Calculated properties

Task: estimate the HISS result for interstitial C near the interface of SiO2 on 4H-SiC(11-20) (0.7 Å into the amorphous SiO2 from interface 2, bonded to 1 C + 1 O at charge +2, bonded to 1 O + 2 Si at charge -2) (remark: one site in one model; includes a wider rearrangement of the stack; the same calculation in HSE06 missed its lab check).
Answer: thermodynamic charge-state transition energy (+2/0) measured from the valence band top of 4H-SiC 1.28 eV and thermodynamic charge-state transition energy (0/-1) measured from the valence band top of 4H-SiC 3.41 eV